Calculated properties

YNiIn (P-62m)
functional: r²SCAN
ρ(300 K) for 8 nm × 8 nm wire (r2SCAN, SOC-corrected where applicable): 31.3 μΩ·cm
r2SCAN Drude scattering time τ of electrons at room temperature, including any SOC correction: 7.3 fs
ρph(77 K) from Ziman's formula (r2SCAN, with any SOC correction): 8.57 μΩ·cm
plasma energy ħω_p (r2SCAN): 3.77 eV
(1/ρ)(dρ/dT) of the phonon-limited resistivity at room temperature in r2SCAN with any SOC correction: 0.352 % per K
resistivity anisotropy ρ_max/ρ_min (r2SCAN, with any spin-orbit correction): 2.60

La3GaO (Pm-3m, no. 221)
functional: r²SCAN
ρ(300 K) for 8 nm × 8 nm wire (r2SCAN, SOC-corrected where applicable): 41.4 μΩ·cm
r2SCAN Drude scattering time τ of electrons at room temperature, including any SOC correction: 10.7 fs
ρph(77 K) from Ziman's formula (r2SCAN, with any SOC correction): 5.66 μΩ·cm
plasma energy ħω_p calculated with r2SCAN, including any SOC shift: 3.95 eV
phonon-limited TCR at room temperature: 0.355 % per K
resistivity anisotropy ρ_max/ρ_min (r2SCAN, with any spin-orbit correction): 1.00

Sc2TiN3 (P-3m1, no. 164), spin-orbit: if heavy
functional: r²SCAN
ρ(300 K) for 8 nm × 8 nm wire (r2SCAN, SOC-corrected where applicable): 33.3 μΩ·cm

SrGe2 (P-3m1)
functional: r²SCAN
ρ(300 K) for 8 nm × 8 nm wire (r2SCAN, SOC-corrected where applicable): 143.4 μΩ·cm
r2SCAN Drude scattering time τ of electrons at room temperature, including any SOC correction: 35.0 fs
ρph(77 K) from Ziman's formula (r2SCAN, with any SOC correction): 9.45 μΩ·cm
plasma energy ħω_p calculated with r2SCAN, including any SOC shift: 1.58 eV
(1/ρ)(dρ/dT) of the phonon-limited resistivity at room temperature in r2SCAN with any SOC correction: 0.358 % per K
resistivity anisotropy ρ_max/ρ_min (r2SCAN, with any spin-orbit correction): 2.73